Simulation summary

When gaseous AlF(NH2)2 (name: diamidofluoroaluminium) is calculated with G0W0@ωB97X-D3(BJ)//ωB97X-D3(BJ), the binding energy of occupied level 1 (counted from the highest, with levels of like energy grouped) is 10.0 eV.
We ran G0W0@ωB97X-D3(BJ)//ωB97X-D3(BJ) on gaseous In(NHMe) (name: (methylamido)indium) and found that its binding energy of occupied level 1 (counted from the highest, with levels of like energy grouped) is 8.1 eV.
We ran G0W0@ωB97X-D3(BJ)//ωB97X-D3(BJ) on gaseous WCl5(C2H4) (name: pentachloro(ethylene)tungsten) (remark: not checked against measurements) and found that its binding energy of occupied level 1 (counted from the highest, with levels of like energy grouped) is 8.6 eV, its binding energy of occupied level 2 (counted from the highest, with levels of like energy grouped) is 10.8 eV, its binding energy of occupied level 3 (counted from the highest, with levels of like energy grouped) is 11.1 eV, its binding energy of occupied level 4 (counted from the highest, with levels of like energy grouped) is 11.3 eV, its binding energy of occupied level 5 (counted from the highest, with levels of like energy grouped) is 11.6 eV and its binding energy of occupied level 6 (counted from the highest, with levels of like energy grouped) is 12.9 eV.
We ran G0W0@ωB97X-D3(BJ)//ωB97X-D3(BJ) on gaseous Mo(NH3) (name: amminemolybdenum) (remark: not checked against measurements; a ground state's spin is unsure) and found that its binding energy of occupied level 1 (counted from the highest, with levels of like energy grouped) is 5.5 eV, its binding energy of occupied level 2 (counted from the highest, with levels of like energy grouped) is 7.0 eV, its binding energy of occupied level 3 (counted from the highest, with levels of like energy grouped) is 7.2 eV, its binding energy of occupied level 4 (counted from the highest, with levels of like energy grouped) is 7.4 eV, its binding energy of occupied level 5 (counted from the highest, with levels of like energy grouped) is 12.5 eV and its binding energy of occupied level 6 (counted from the highest, with levels of like energy grouped) is 12.9 eV.
We ran G0W0@ωB97X-D3(BJ)//ωB97X-D3(BJ) on gaseous Ge(hmds) (name: (bis(trimethylsilyl)amido)germanium) (remark: not checked against measurements) and found that its binding energy of occupied level 1 (counted from the highest, with levels of like energy grouped) is 6.3 eV, its binding energy of occupied level 2 (counted from the highest, with levels of like energy grouped) is 9.5 eV, its binding energy of occupied level 3 (counted from the highest, with levels of like energy grouped) is 9.7 eV, its binding energy of occupied level 4 (counted from the highest, with levels of like energy grouped) is 10.0 eV, its binding energy of occupied level 5 (counted from the highest, with levels of like energy grouped) is 10.8 eV and its binding energy of occupied level 6 (counted from the highest, with levels of like energy grouped) is 11.2 eV.
We ran G0W0@ωB97X-D3(BJ)//ωB97X-D3(BJ) on gaseous RuCp(allyl)(CO) (name: (allyl)(carbonyl)(cyclopentadienyl)ruthenium) (remark: not checked against measurements) and found that its binding energy of occupied level 1 (counted from the highest, with levels of like energy grouped) is 7.8 eV, its binding energy of occupied level 2 (counted from the highest, with levels of like energy grouped) is 7.9 eV, its binding energy of occupied level 3 (counted from the highest, with levels of like energy grouped) is 8.5 eV, its binding energy of occupied level 4 (counted from the highest, with levels of like energy grouped) is 8.7 eV, its binding energy of occupied level 5 (counted from the highest, with levels of like energy grouped) is 9.7 eV and its binding energy of occupied level 6 (counted from the highest, with levels of like energy grouped) is 10.3 eV.
We ran G0W0@ωB97X-D3(BJ)//ωB97X-D3(BJ) on gaseous Ge(OH)(OiPr) (name: hydroxo(isopropoxo)germanium) and found that its binding energy of occupied level 1 (counted from the highest, with levels of like energy grouped) is 9.9 eV, its binding energy of occupied level 2 (counted from the highest, with levels of like energy grouped) is 10.5 eV, its binding energy of occupied level 3 (counted from the highest, with levels of like energy grouped) is 11.7 eV, its binding energy of occupied level 4 (counted from the highest, with levels of like energy grouped) is 12.1 eV, its binding energy of occupied level 5 (counted from the highest, with levels of like energy grouped) is 12.5 eV and its binding energy of occupied level 6 (counted from the highest, with levels of like energy grouped) is 13.0 eV.
When gaseous Co(O)H2 (name: dihydridooxocobalt) is calculated with G0W0@ωB97X-D3(BJ)//ωB97X-D3(BJ) (remark: not checked against measurements; a species has a lower, rearranged form), the binding energy of occupied level 1 (counted from the highest, with levels of like energy grouped) is 9.7 eV, the binding energy of occupied level 2 (counted from the highest, with levels of like energy grouped) is 10.2 eV, the binding energy of occupied level 3 (counted from the highest, with levels of like energy grouped) is 10.6 eV, the binding energy of occupied level 4 (counted from the highest, with levels of like energy grouped) is 10.7 eV, the binding energy of occupied level 5 (counted from the highest, with levels of like energy grouped) is 11.5 eV and the binding energy of occupied level 6 (counted from the highest, with levels of like energy grouped) is 12.4 eV.
When gaseous SeH (name: selenium monohydride) is calculated with G0W0@ωB97X-D3(BJ)//ωB97X-D3(BJ) (remark: not checked against measurements), the binding energy of occupied level 1 (counted from the highest, with levels of like energy grouped) is 9.6 eV, the binding energy of occupied level 2 (counted from the highest, with levels of like energy grouped) is 10.0 eV, the binding energy of occupied level 3 (counted from the highest, with levels of like energy grouped) is 11.3 eV, the binding energy of occupied level 4 (counted from the highest, with levels of like energy grouped) is 13.6 eV, the binding energy of occupied level 5 (counted from the highest, with levels of like energy grouped) is 14.0 eV and the binding energy of occupied level 6 (counted from the highest, with levels of like energy grouped) is 21.9 eV.
When gaseous PPhCl2 (name: dichloro(phenyl)phosphine) is calculated with G0W0@ωB97X-D3(BJ)//ωB97X-D3(BJ), the binding energy of occupied level 1 (counted from the highest, with levels of like energy grouped) is 9.7 eV, the binding energy of occupied level 2 (counted from the highest, with levels of like energy grouped) is 9.7 eV, the binding energy of occupied level 3 (counted from the highest, with levels of like energy grouped) is 11.4 eV, the binding energy of occupied level 4 (counted from the highest, with levels of like energy grouped) is 11.7 eV, the binding energy of occupied level 5 (counted from the highest, with levels of like energy grouped) is 12.0 eV and the binding energy of occupied level 6 (counted from the highest, with levels of like energy grouped) is 12.8 eV.
We ran G0W0@ωB97X-D3(BJ)//ωB97X-D3(BJ) on gaseous YCl2(OSiMe3) (name: dichloro(trimethylsiloxo)yttrium) (remark: not checked against measurements) and found that its binding energy of occupied level 1 (counted from the highest, with levels of like energy grouped) is 10.6 eV, its binding energy of occupied level 2 (counted from the highest, with levels of like energy grouped) is 11.5 eV, its binding energy of occupied level 3 (counted from the highest, with levels of like energy grouped) is 11.6 eV, its binding energy of occupied level 4 (counted from the highest, with levels of like energy grouped) is 11.8 eV, its binding energy of occupied level 5 (counted from the highest, with levels of like energy grouped) is 12.4 eV and its binding energy of occupied level 6 (counted from the highest, with levels of like energy grouped) is 12.6 eV.
When gaseous HNO3 (name: nitric acid) is calculated with G0W0@ωB97X-D3(BJ)//ωB97X-D3(BJ), the binding energy of occupied level 1 (counted from the highest, with levels of like energy grouped) is 12.6 eV, the binding energy of occupied level 2 (counted from the highest, with levels of like energy grouped) is 12.9 eV, the binding energy of occupied level 3 (counted from the highest, with levels of like energy grouped) is 13.4 eV, the binding energy of occupied level 4 (counted from the highest, with levels of like energy grouped) is 14.0 eV, the binding energy of occupied level 5 (counted from the highest, with levels of like energy grouped) is 17.2 eV and the binding energy of occupied level 6 (counted from the highest, with levels of like energy grouped) is 19.1 eV.
We ran G0W0@ωB97X-D3(BJ)//ωB97X-D3(BJ) on gaseous Pd(allyl)(OH) (name: (allyl)(hydroxo)palladium) (remark: not checked against measurements) and found that its binding energy of occupied level 1 (counted from the highest, with levels of like energy grouped) is 8.6 eV, its binding energy of occupied level 2 (counted from the highest, with levels of like energy grouped) is 9.1 eV, its binding energy of occupied level 3 (counted from the highest, with levels of like energy grouped) is 9.6 eV, its binding energy of occupied level 4 (counted from the highest, with levels of like energy grouped) is 10.0 eV, its binding energy of occupied level 5 (counted from the highest, with levels of like energy grouped) is 10.3 eV and its binding energy of occupied level 6 (counted from the highest, with levels of like energy grouped) is 11.1 eV.
When gaseous MoCl5(NMe3) (name: pentachloro(trimethylamine)molybdenum) is calculated with G0W0@ωB97X-D3(BJ)//ωB97X-D3(BJ) (remark: not checked against measurements), the binding energy of occupied level 1 (counted from the highest, with levels of like energy grouped) is 9.0 eV, the binding energy of occupied level 2 (counted from the highest, with levels of like energy grouped) is 10.4 eV, the binding energy of occupied level 3 (counted from the highest, with levels of like energy grouped) is 10.8 eV, the binding energy of occupied level 4 (counted from the highest, with levels of like energy grouped) is 10.9 eV, the binding energy of occupied level 5 (counted from the highest, with levels of like energy grouped) is 11.0 eV and the binding energy of occupied level 6 (counted from the highest, with levels of like energy grouped) is 11.2 eV.
We ran G0W0@ωB97X-D3(BJ)//ωB97X-D3(BJ) on gaseous Au(N2) (name: (dinitrogen)gold) (remark: not checked against measurements) and found that its binding energy of occupied level 1 (counted from the highest, with levels of like energy grouped) is 8.8 eV, its binding energy of occupied level 2 (counted from the highest, with levels of like energy grouped) is 10.8 eV, its binding energy of occupied level 3 (counted from the highest, with levels of like energy grouped) is 11.1 eV, its binding energy of occupied level 4 (counted from the highest, with levels of like energy grouped) is 15.7 eV, its binding energy of occupied level 5 (counted from the highest, with levels of like energy grouped) is 16.9 eV and its binding energy of occupied level 6 (counted from the highest, with levels of like energy grouped) is 19.1 eV.
When gaseous MgH (name: magnesium monohydride) is calculated with G0W0@ωB97X-D3(BJ)//ωB97X-D3(BJ) (remark: not checked against measurements), the binding energy of occupied level 1 (counted from the highest, with levels of like energy grouped) is 7.1 eV, the binding energy of occupied level 2 (counted from the highest, with levels of like energy grouped) is 9.9 eV and the binding energy of occupied level 3 (counted from the highest, with levels of like energy grouped) is 10.8 eV.
We ran G0W0@ωB97X-D3(BJ)//ωB97X-D3(BJ) on gaseous Co(NH2)(chd) (name: amido(1,3-cyclohexadiene)cobalt) (remark: not checked against measurements; a ground state's spin is unsure) and found that its binding energy of occupied level 1 (counted from the highest, with levels of like energy grouped) is 7.1 eV, its binding energy of occupied level 2 (counted from the highest, with levels of like energy grouped) is 7.2 eV, its binding energy of occupied level 3 (counted from the highest, with levels of like energy grouped) is 7.6 eV, its binding energy of occupied level 4 (counted from the highest, with levels of like energy grouped) is 8.0 eV, its binding energy of occupied level 5 (counted from the highest, with levels of like energy grouped) is 8.1 eV and its binding energy of occupied level 6 (counted from the highest, with levels of like energy grouped) is 8.6 eV.
We ran G0W0@ωB97X-D3(BJ)//ωB97X-D3(BJ) on gaseous CoH(chd) (name: (1,3-cyclohexadiene)hydridocobalt) (remark: not checked against measurements) and found that its binding energy of occupied level 1 (counted from the highest, with levels of like energy grouped) is 7.4 eV, its binding energy of occupied level 2 (counted from the highest, with levels of like energy grouped) is 8.0 eV, its binding energy of occupied level 3 (counted from the highest, with levels of like energy grouped) is 8.2 eV, its binding energy of occupied level 4 (counted from the highest, with levels of like energy grouped) is 8.4 eV, its binding energy of occupied level 5 (counted from the highest, with levels of like energy grouped) is 9.4 eV and its binding energy of occupied level 6 (counted from the highest, with levels of like energy grouped) is 9.4 eV.
We ran G0W0@ωB97X-D3(BJ)//ωB97X-D3(BJ) on gaseous HfCl2(OH)2 (name: dichlorodihydroxohafnium) (remark: not checked against measurements) and found that its binding energy of occupied level 1 (counted from the highest, with levels of like energy grouped) is 11.5 eV, its binding energy of occupied level 2 (counted from the highest, with levels of like energy grouped) is 11.7 eV, its binding energy of occupied level 3 (counted from the highest, with levels of like energy grouped) is 12.2 eV, its binding energy of occupied level 4 (counted from the highest, with levels of like energy grouped) is 12.5 eV, its binding energy of occupied level 5 (counted from the highest, with levels of like energy grouped) is 12.7 eV and its binding energy of occupied level 6 (counted from the highest, with levels of like energy grouped) is 13.0 eV.
When gaseous Rh(C5Me5)(CO)2 (name: dicarbonyl(pentamethylcyclopentadienyl)rhodium) is calculated with G0W0@ωB97X-D3(BJ)//ωB97X-D3(BJ) (remark: not checked against measurements), the binding energy of occupied level 1 (counted from the highest, with levels of like energy grouped) is 6.8 eV, the binding energy of occupied level 2 (counted from the highest, with levels of like energy grouped) is 8.0 eV, the binding energy of occupied level 3 (counted from the highest, with levels of like energy grouped) is 8.8 eV, the binding energy of occupied level 4 (counted from the highest, with levels of like energy grouped) is 9.0 eV, the binding energy of occupied level 5 (counted from the highest, with levels of like energy grouped) is 9.7 eV and the binding energy of occupied level 6 (counted from the highest, with levels of like energy grouped) is 9.8 eV.
When gaseous CaF2 (name: calcium difluoride) is calculated with G0W0@ωB97X-D3(BJ)//ωB97X-D3(BJ), the binding energy of occupied level 1 (counted from the highest, with levels of like energy grouped) is 12.6 eV.
When gaseous TaCl4(Me-amd) (name: tetrachloro(N,N'-dimethylacetamidinato)tantalum) is calculated with G0W0@ωB97X-D3(BJ)//ωB97X-D3(BJ) (remark: not checked against measurements), the binding energy of occupied level 1 (counted from the highest, with levels of like energy grouped) is 9.1 eV, the binding energy of occupied level 2 (counted from the highest, with levels of like energy grouped) is 10.6 eV, the binding energy of occupied level 3 (counted from the highest, with levels of like energy grouped) is 10.8 eV, the binding energy of occupied level 4 (counted from the highest, with levels of like energy grouped) is 10.9 eV, the binding energy of occupied level 5 (counted from the highest, with levels of like energy grouped) is 11.3 eV and the binding energy of occupied level 6 (counted from the highest, with levels of like energy grouped) is 11.8 eV.
We ran G0W0@ωB97X-D3(BJ)//ωB97X-D3(BJ) on gaseous Pt(PF3)3 (name: tris(trifluorophosphine)platinum) (remark: not checked against measurements) and found that its binding energy of occupied level 1 (counted from the highest, with levels of like energy grouped) is 9.5 eV, its binding energy of occupied level 2 (counted from the highest, with levels of like energy grouped) is 10.0 eV, its binding energy of occupied level 3 (counted from the highest, with levels of like energy grouped) is 10.9 eV, its binding energy of occupied level 4 (counted from the highest, with levels of like energy grouped) is 14.2 eV, its binding energy of occupied level 5 (counted from the highest, with levels of like energy grouped) is 15.2 eV and its binding energy of occupied level 6 (counted from the highest, with levels of like energy grouped) is 16.0 eV.
We ran G0W0@ωB97X-D3(BJ)//ωB97X-D3(BJ) on gaseous GaH2(hmds) (name: (bis(trimethylsilyl)amido)dihydridogallium) and found that its binding energy of occupied level 1 (counted from the highest, with levels of like energy grouped) is 9.2 eV.
We ran G0W0@ωB97X-D3(BJ)//ωB97X-D3(BJ) on gaseous Ge(vinyl)2 (name: divinylgermanium) and found that its binding energy of occupied level 1 (counted from the highest, with levels of like energy grouped) is 8.5 eV, its binding energy of occupied level 2 (counted from the highest, with levels of like energy grouped) is 10.2 eV, its binding energy of occupied level 3 (counted from the highest, with levels of like energy grouped) is 10.4 eV, its binding energy of occupied level 4 (counted from the highest, with levels of like energy grouped) is 10.7 eV, its binding energy of occupied level 5 (counted from the highest, with levels of like energy grouped) is 13.6 eV and its binding energy of occupied level 6 (counted from the highest, with levels of like energy grouped) is 13.7 eV.
We ran G0W0@ωB97X-D3(BJ)//ωB97X-D3(BJ) on gaseous YEt2(NH2) (name: amidodiethylyttrium) (remark: not checked against measurements) and found that its binding energy of occupied level 1 (counted from the highest, with levels of like energy grouped) is 7.9 eV, its binding energy of occupied level 2 (counted from the highest, with levels of like energy grouped) is 8.2 eV, its binding energy of occupied level 3 (counted from the highest, with levels of like energy grouped) is 8.9 eV, its binding energy of occupied level 4 (counted from the highest, with levels of like energy grouped) is 11.7 eV, its binding energy of occupied level 5 (counted from the highest, with levels of like energy grouped) is 12.2 eV and its binding energy of occupied level 6 (counted from the highest, with levels of like energy grouped) is 12.8 eV.